DFT results

Formula & Space group & Functional & Remark & net moment μ$_{net}$ with unconstrained spin directions [μB per formula unit] \\
\hline
Os$_{2}$Sc$_{2}$SrBa$_{3}$O$_{12}$ & Pn-3m, No. 224 & r2SCAN, by a search for non-collinear orders & - & 0.00 \\
RhFeO$_{3}$ & P6$_{3}$/mmc, No. 194 & r2SCAN+U, by a search for non-collinear orders & - & 0.00 \\
IrInFe$_{2}$O$_{6}$ & P-3m1, No. 164 & r2SCAN, by a search for non-collinear orders & - & 0.00 \\
W$_{2}$ZnO$_{6}$ & Pmn2$_{1}$, No. 31 & r2SCAN+U, by a search for non-collinear orders & - & 0.00 \\
BeCuO$_{2}$ & P4$_{2}$/mmc, No. 131 & r2SCAN+U, by a search for non-collinear orders & - & 0.00 \\
PtMn$_{5}$As$_{2}$ & P-4m2, No. 115 & r2SCAN+rVV10, by a search for non-collinear orders & - & 0.00 \\
FeBi$_{3}$O$_{6}$ & Cmc2$_{1}$, No. 36 & r2SCAN+U, by a search for non-collinear orders & - & 0.00 \\
Fe$_{6}$Ca$_{5}$O$_{14}$ & R-3, No. 148 & r2SCAN, by a search for non-collinear orders & - & 0.00 \\
hexagonal InFeO$_{3}$ & P6$_{3}$/mmc, No. 194 & r2SCAN, by a search for non-collinear orders & - & 0.00 \\
Fe$_{3}$Sb$_{7}$O$_{14}$Br$_{2}$ & R3, No. 146 & r2SCAN+U+rVV10, by a search for non-collinear orders & - & 0.00 \\
Be$_{2}$Cu$_{3}$O$_{5}$ & P4$_{2}$/mmc, No. 131 & r2SCAN+U, by a search for non-collinear orders & - & 0.00 \\
MoLiO$_{2}$ & I4$_{1}$/amd, No. 141 & r2SCAN+U, by a search for non-collinear orders & - & 0.00 \\
Mo$_{2}$Th$_{2}$O$_{7}$ & Fd-3m, No. 227 & r2SCAN+U, by a search for non-collinear orders & - & 0.00 \\
PrCu3ScTc3O12 & P2/c & r2SCAN+U+rVV10, by a search for non-collinear orders & 4f moments left out & 1.02 \\
FeF$_{3}$ & P4$_{3}$32, No. 212 & r2SCAN+U, by a search for non-collinear orders & - & 0.00 \\
Mn3Sc2In6Al13O36 & Cm & r2SCAN, by a search for non-collinear orders & - & 0.71 \\